r2SCAN on r2SCAN+rVV10 geometries gives intact adsorbed InCl3 on bare TiN(100) surface (coverage 0.86 per nm²) (remark: partly dissociated, with a bond stretched by over 18%) a work function (WF) of the surface with the adsorbed species of 4.07 eV.